{"compound": "Cd3 S2 Se4 Te2 Zn5", "space_group": "#8", "method": "vdW-DF3-opt1", "remark": "doubtful: the gap is so narrow that the bands may be inverted", "mean electron mass [m_e]": 0.06}
{"compound": "La2 Sc1 Zn1(110) surface", "space_group": "#99", "system": "10.0 Å thick film", "method": "LDA", "remark": "doubtful: it includes the strain energy of another functional's geometry", "surface energy [J/m2]": 0.97}
{"compound": "LaIrAl2", "space_group": "Cmcm", "method": "MACE-MPA-0 (machine-learned potential)", "shear modulus (Hill average) [GPa]": 37.93, "Young's modulus (Hill average) [GPa]": 97.64, "Poisson's ratio (Hill average)": 0.287, "longitudinal speed of sound in a polycrystal [km/s]": 4.066, "transverse speed of sound in a polycrystal [km/s]": 2.222, "elastic Debye temperature [K]": 268.2}
{"compound": "C2 Hf3 N3 Zr2(110) surface", "space_group": "#107", "system": "4.6 Å thick film", "method": "r2SCAN", "density of states within about 0.2 eV of the Fermi level [states/eV per atom]": 0.397}
{"compound": "C4 Hf1 Si2 W1", "space_group": "#156", "system": "Ga incorporated on the Si sublattice (site 1 of 2), site fraction 1/8", "method": "MS0", "density of states within about 0.4 eV of the Fermi level [states/eV per atom]": 0.315}
{"compound": "CsCl-type cobalt monosilicide", "space_group": "#221", "system": "Al incorporated on the Co sublattice, site fraction 1/16", "method": "SevenNet-0 (machine-learned potential)", "substitution energy [eV]": 2.18}
{"compound": "antiperovskite Co3PdN", "system": "Cu incorporated on the Pd sublattice, site fraction 1/8", "method": "r2SCAN", "density of states within about 0.4 eV of the Fermi level [states/eV per atom]": 0.603, "spin polarisation near the Fermi level [%]": -74.05, "net spin moment of the cell [μB]": 44, "largest spin moment on one atom [μB]": 1.789}
{"compound": "Bi2Se2ClI", "space_group": "P3m1", "system": "S substituting for I, 1 in 4", "method": "PBEsol+D3(BJ)", "calculated widest gap near the Fermi level [eV]": 0.854, "calculated gap between filled and empty levels [eV]": 0.000}
{"compound": "Co1 Si2 Ti3(100) surface", "space_group": "#58", "system": "12.6 Å thick film", "method": "r2SCAN", "density of states within about 0.2 eV of the Fermi level [states/eV per atom]": 0.574, "spin polarisation near the Fermi level [%]": 10.36, "largest spin moment on one atom [μB]": 1.068}
{"compound": "Ge2 P1 Ti3 Zr3", "space_group": "#189", "method": "LDA", "remark": "doubtful: it includes the strain energy of another functional's geometry", "energy of formation [eV/atom]": -1.02}
{"compound": "Al2SbBi", "space_group": "I-42d", "system": "(110) surface, 13.3 Å film", "method": "vdW-DF2", "ionization energy [eV]": 4.59}
{"compound": "Rh2Si", "space_group": "Pnma", "system": "(100) surface, 10.7 Å film", "method": "r2SCAN+rVV10", "surface energy [J/m2]": 2.70}